Computed values

- C$_4$H$_7$BrClNS$_2$ [Cc]: SCAN0 calculated energy band gap 4.47 eV
- Hg$_2$Cd$_4$S$_3$Se$_3$ [P3m1]: DFT-HSE06 calculated energy band gap 0.97 eV